Computed values

PBE run on Li2O7P2Pd [No. 74], uniaxial strain ∥ [100]: +0.75% finished: m_e* = 3.48 m0